* ordered FeTe$_{0.25}$Se$_{0.75}$ (Amm2): r2SCAN+rVV10 shifted to the HSE06 gap a-axis refractive index at 589 nm 3.86, n$_b$(589 nm) 3.82, RI at 589 nm (along c) 2.81
* BaHf$_4$(PO$_4$)$_6$ (R-3), 300 K: DFT (r2SCAN) percent 4-phonon contribution to τ⁻¹ of heat-carrying phonons 20, percent of lattice heat conduction due to interband phonon tunneling 31
* Mo0.5W0.5Te2 on BiOI: r2SCAN+rVV10 with HSE06 band edges (remark: unreliable, as it has next to no gap) CBO (top layer − the bottom layer) 1.224 eV
* Ba$_2$Sn$_2$Ge (C2/m): DFT (r2SCAN) 22 component of the elastic stiffness tensor in Voigt notation 58.4 GPa
* KAuCl4 (P21/c), electrons: r2SCAN+SOC 300 K Seebeck coefficient when doped to 1e+21 carriers per cubic centimeter -55 μV/K
* LaAcCuS$_4$ (P2$_1$/m): DFT (r2SCAN) lowest plasmon excitation energy 11.81 eV
* Bi$_2$Sn$_3$Te$_2$S$_4$ (R-3m), conduction electrons: r2SCAN+SOC (remark: The undoped crystal's own electrons and holes change the coefficient by 10 μV/K or more up to 10¹⁹ per cm³ at 300 K, up to 10¹⁹ at 600 K and up to 10²⁰ at 900 K, and the second set's often at heavier doping and lower temperature too. Those values, of which some even have their sign reversed, hang on the gap, and on giving electrons and holes the same relaxation time. r2SCAN usually makes a gap too narrow. HSE06 gives these bands a gap of 0.12 eV) 900 K Seebeck coefficient when doped to 1e+19 carriers per cubic centimeter 11 μV/K
* Zr$_3$MnAl$_3$Ge$_2$ (P-62m): DFT (r2SCAN) mean Mn spin magnetic moment including the spin polarization it induces 0.99 Bohr magnetons
* CdS (P63mc): r2SCAN+SOC ratio of c-axis electrical conductivity to relaxation time at 900 K without doping 0.00034 ×10¹⁸ per Ω m s
* La$_2$MgMnO$_6$ (R-3), 600 K: r2SCAN+U lattice thermal conductivity (κ$_l$) along [100] 1.6 W/(m·K), lattice thermal conductivity along [010] 1.6 W/(m·K), lattice thermal conductivity along the c axis 1.8 W/(m·K)
* Ag$_{14}$AuAs (Amm2), recoil-free γ-ray resonance absorption by gold-197: DFT (r2SCAN) ΔE$_Q$(Au) -0.65 mm/s, main component V$_{zz}$ of the EFG tensor at Au -6.02 ×10²¹ V/m², EFG asymmetry parameter η at the Au site 0.33
* CaNi$_5$P$_2$ (Immm): DFT (r2SCAN) hyperbolic bandwidth 0.00 eV
* TiV$_2$Au (Ama2): DFT (r2SCAN) modulus of the gold nuclear quadrupole coupling e²Qq/h 15.8 MHz, max. NQR freq. (Au) 9.11 MHz
* Sr$_2$SmPaO$_6$ (P2$_1$/c): DFT (r2SCAN) (remark: 4f levels left out) energy of formation including the spin-orbit interaction -3.612 eV atom⁻¹
* GaAlSe$_3$ (Cc): r2SCAN+rVV10 square root of the per-axis mean-square displacement (MSD) of Ga at 0 K 0.045 Å, square root of the per-axis mean-square displacement (MSD) of Al at 0 K 0.053 Å, square root of the per-axis mean-square displacement (MSD) of Se at 0 K 0.044 Å
* TiMnAs (P-62m): r2SCAN+SOC MAE density 0.14 MJ/m³, MAE 0.039 meV per magnetic atom